DFT results

crystal & space group & case & method & mean atomic volume [Å³ per atom] \\
\hline
In2AlGaAs2P2 & No. 25 & 2/2 superlattice & DFT (PBEsol) & 24 \\
MgGeAsP & I212121 & 1 + 1 superlattice & DFT (PBE) & 24 \\
Hf2Ti2CN & No. 3 & 2/2 superlattice & DFT (PBEsol) & 14 \\
Ti5Nb & No. 8 & - & PET-OMAD-S (machine-learned potential) & 17 \\
LiBiS2 & No. 123 & - & r2SCAN meta-GGA & 22 \\
Ba2ZrPbO6 & No. 123 & 2/2 superlattice & DFT (PBE) & 16 \\
AlGaB4N6 & No. 6 & 1/1 superlattice & DFT (PBEsol) & 7 \\
Li2TaNbO6 & R3 & 1 + 1 superlattice & AM05 & 11 \\